{"compound": "Bi2CoO3(SO4)", "space_group": "Pbcm", "system": "(010) surface, ending in BiO over 2 O", "method": "r2SCAN+U+rVV10", "surface energy per unit area [J/m^2]": 0.87}
{"compound": "(110)-oriented Ti4TaC4 surface", "space_group": "I4/m, no. 87", "system": "outermost layer a half layer of Ta, subsurface TiC", "method": "r²SCAN", "surface energy per unit area [J/m^2]": 3.07}
{"compound": "Mo2IrB2", "space_group": "Pnnm", "system": "(010) surface, ending in B over Ir", "method": "r²SCAN", "surface energy per unit area [J/m^2]": 2.87}
{"compound": "(001)-oriented La6SbP2Te3 surface", "space_group": "C2/m, no. 12", "system": "outermost layer a half layer of Sb, subsurface La", "method": "r2SCAN+rVV10", "surface energy per unit area [J/m^2]": 1.16}